| crystal | symmetry | theory | result |
|---|---|---|---|
| CdClI | P3m1 | r2SCAN+rVV10 | formation energy -1.03 eV per atom |
| Bi2ClLuS4 | C2/m | HSE06 | calculated least direct gap 2.81 eV |